Within PBEsol ΔSCF on r2SCAN+rVV10 geometries, a Hf atom (in C6H18HfN3; bonded to 3 N, and to 2 O of the surface) of the adsorbed product of the step O-H* + Hf(NMe2)4 → O-Hf(NMe2)3* + HNMe2 on amorphous HfO2 surface at a coverage of 6.7 OH per nm² (surface coverage 0.84 nm⁻²) (remark: its lab check passed, but had no case like this; one small patch, and a learned potential made the glass; its calibration, in a metal, may not carry over; the product may have lower forms; less sure for a transition metal in a compound) is found to have a core-level Hf 4f7/2 binding energy (from the vacuum level of the adsorbate-free surface, calibrated to one measured line) of 19.68 eV. Within r2SCAN ΔSCF on r2SCAN+rVV10 geometries, a Hf atom (in H2HfO2; bonded to 2 O, and to 3 O of the surface) of the adsorbed product of the step O-H* + O-Hf(OH)3* → (O)2Hf(OH)2* + H2O (earlier: HfCl4 binds at O-H and loses Cl as HCl, then H2O replaces the grafted group's Cl with OH, releasing HCl (three times)) on amorphous SiO2 with 4.1 OH per nm² (coverage 0.69 per nm²) (remark: its lab check passed, but had no case like this; one small patch, and a learned potential made the glass; the surface is metastable, as it has a lower form; its calibration, in a metal, may not carry over; the product may have lower forms; less sure for a transition metal in a compound) is found to have a core-level Hf 4f7/2 binding energy (from the vacuum level of the adsorbate-free surface, calibrated to one measured line) of 23.09 eV.